Task: estimate the DFT-r2SCAN result for an isolated Zn solute atom in Sc8C4N [R-3m] (remark: it replaces C; with a chemical potential of -1.01 eV for the replaced atom).
Answer: solution energy relative to the elemental solute 0.47 eV

Q: What does DFT-r2SCAN give for a dilute B solute on Si's site in Ti5Si3 [P63/mcm] (remark: with a chemical potential of -2.13 eV for the replaced atom)?
A: The solution energy relative to the elemental solute is -0.92 eV.

Q: What does r²SCAN+rVV10 give for a dilute Ni solute in 1T-VS2 [P-3m1] (remark: it replaces V; with a chemical potential of -3.08 eV for the replaced atom)?
A: The solution energy relative to the elemental solute is -0.72 eV.

Q: What does DFT-r2SCAN give for an isolated Cu solute atom in YMoC2 [Pnma] (remark: it replaces C; with a chemical potential of 0.0 eV for the replaced atom)?
A: The solution energy relative to the elemental solute is 1.53 eV.

Task: estimate the DFT-r2SCAN result for an isolated Au solute atom in orthorhombic MnAl6 (remark: it replaces Al; with a chemical potential of 0.0 eV for the replaced atom).
Answer: solution energy relative to the elemental solute -0.42 eV

Q: What does r²SCAN+rVV10 give for an isolated Ga solute atom in β-MoTe2 (remark: it replaces Te; with a chemical potential of -0.29 eV for the replaced atom)?
A: The solution energy relative to the elemental solute is 0.61 eV.

Q: What does DFT-r2SCAN give for an isolated Si solute atom in luberoite (Pt5Se4) (remark: it replaces Se; with a chemical potential of -0.84 eV for the replaced atom)?
A: The solution energy relative to the elemental solute is -0.86 eV.

Task: estimate the DFT-r2SCAN result for an isolated Se solute atom in Tm6Cu16Al7 [Fm-3m] (remark: it replaces Al; with a chemical potential of -0.89 eV for the replaced atom).
Answer: solution energy relative to the elemental solute -1.03 eV